Simulation summary

Within DFT (PBEsol), hexagonal Cu3 Sn1 [P6$_3$/mmc] (+1.2% biaxial strain in the (11-20) plane) is found to have a total energy per atom referenced to zero strain of 1.473 meV per atom and a direction-averaged in-plane stress σ$_{ip}$ (positive for tension) of 1.549 GPa.